According to LDA, Bi2Pb2S5 (P3m1) (P3m1 ordered phase, 21% dissimilar pairs) (remark: doubtful: it includes the strain energy of another functional's geometry) has a total energy with respect to the P-3m1 configuration with 29% unlike-atom pairs of 51.99 meV atom⁻¹.